pristine monoclinic ZrO2(-111), surface Zr atom (bonded to 7 O, and to Cl of the adsorbate; 1.4 Å below the adsorbate-free surface's top heavy atom) beside the adsorbed product of the step HfCl3* → HfCl2* + Cl* (earlier: HfCl4 dissociates at its bond to Cl), coverage = 0.75/nm2 by HSE06 ΔSCF on r2SCAN+rVV10 geometries (remark: its lab check passed, but had no case like this; the product may have lower forms; less sure for a transition metal in a compound) => ΔBE(Zr 3d5/2) vs. the substrate peak -0.02 eV